First-principles data

r2SCAN on r2SCAN+rVV10 geometries gives a C atom (in C9H24HfN3O3; bonded to 3 H and N; one of 3 alike) of the adsorbed product of the step O-Hf(NEtMe)3* + O3 → O-Hf(NEtMe)2(NMeCHMe-OOOH)* (earlier: Hf(NEtMe)4 binds at O-H and loses NEtMe as HNEtMe) on (101) surface of α-cristobalite SiO$_2$ with a single-silanol density of 4.9 nm⁻² (coverage 0.61 per nm²) (remark: the product may have lower forms) an initial-state Bader charge of C (no core hole) of 0.41 e, a final-state Bader charge of C, including the core-hole charge of -0.76 e, a Bader electrons gained by the adsorbate upon core-hole creation (overestimates the charge transfer) of 0.08 and an initial-state C 1s CLS range over like atoms (max − min) of 0.40 eV.

r2SCAN on r2SCAN+rVV10 geometries predicts that a C atom (in CHO2; bonded to H and 2 O) of reacted HCOOH (split into CHO2 (on In and Zn) and H (on O)) on clean a-InGaZnO$_4$ slab (coverage 0.86 per nm²) (remark: one small patch, and a learned potential made the glass; other products may be lower) has an initial-state Bader charge of C (no core hole) of 1.70 e.

r2SCAN predicts that a substitutional boron impurity at the silicon site complexed with a carbon-site vacancy (BSi–VC) in 4H-silicon carbide (4H polytype, charge -1, on the C site with 4 Si at 1.88 to 1.90 Å and the Si site with 4 C at 1.88 to 1.89 Å) (remark: the vacancy's electrons may be shared out unevenly) has an average Bader charge of 2 C atoms 3.2 Å from the defect center of -2.65 e, an atoms-in-molecules (AIM) charge of one carbon atom 3.3 Å from the defect's center of -2.71 e, an atoms-in-molecules (AIM) charge of one carbon atom 3.4 Å from the defect's center of -2.77 e, an average Bader charge of 3 Si atoms 3.7 Å from the defect center of 2.71 e, an atoms-in-molecules (AIM) charge of one carbon atom 4.0 Å from the defect's center of -2.76 e and an atoms-in-molecules (AIM) charge of one silicon atom 4.0 Å from the defect's center of 2.72 e.

r2SCAN on r2SCAN+rVV10 geometries gives a C atom (bonded to H, C and N; one of 2 alike) of intact adsorbed 1,3-dimethylimidazol-2-ylidene on Ru(0001) fully covered with fcc-site H (coverage 0.99 per nm²) (remark: at best metastable, as a reacted form is lower) an initial-state Bader charge of C (no core hole) of 0.39 e.

r2SCAN on r2SCAN+rVV10 geometries predicts that a C atom (in C4F5; bonded to 2 C, and to Ti of the surface) of reacted hexafluorobutadiene (split into C4F5 (on Ti) and F (on Ti)) on bare TiN (100) substrate (coverage 0.86 per nm²) (remark: other products may be lower) has an initial-state Bader charge of C (no core hole) of 0.16 e, a final-state Bader charge of C, including the core-hole charge of -1.22 e and a Bader electrons gained by the adsorbate upon core-hole creation (overestimates the charge transfer) of 0.63.

r2SCAN on r2SCAN+rVV10 geometries gives a C atom (bonded to H and 2 N; C-N 1.34 Å) of intact adsorbed 1,2,4-triazole on Mo(110), with half a layer of O in threefold hollows (2×1) (coverage 0.89 per nm²) an initial-state Bader charge of C (no core hole) of 1.08 e, a final-state Bader charge of C, including the core-hole charge of -0.24 e and a Bader electrons gained by the adsorbate upon core-hole creation (overestimates the charge transfer) of 0.73.

r2SCAN on r2SCAN+rVV10 geometries predicts that a C atom (in C5H5Ru; bonded to H, 2 C and Ru; one of 5 alike) of the adsorbed product of the step Si-H* + RuCp2 → Si-Ru(C5H5)* + CpH on Si(100)-(2×1), with one H on each dimer atom (coverage 0.85 per nm²) (remark: the product may have lower forms) has an initial-state Bader charge of C (no core hole) of -0.07 e and an initial-state C 1s CLS range over like atoms (max − min) of 0.18 eV.

r2SCAN on r2SCAN+rVV10 geometries gives a C atom (bonded to O and Ru; one of 3 alike) of intact adsorbed tricarbonyl(1,3-cyclohexadiene)ruthenium on hydroxylated monoclinic HfO$_2$($\bar{1}$11) surface (2.3 terminal OH/nm², 2.3 bridging OH/nm²) (coverage 0.76 per nm²) (remark: less sure, as electrons probably drifted into a level that the hole pulls down) a final-state Bader charge of C, including the core-hole charge of 0.44 e and a Bader electrons gained by the adsorbate upon core-hole creation (overestimates the charge transfer) of 0.13.